Calculations on an N dangling bond (backed by two Si) with added H near the interface of Si3N4 on the polar faces of GaN (3.4 Å deep in a-Si3N4 on N-face GaN (000-1), interface 2) with DFT-r2SCAN (remark: one site in one model; shallow levels aren't counted; a lower structure may be missing; a form with H as a separate proton is probably lower) yield an equilibrium defect charge state across the full band gap of GaN of 0.00 e.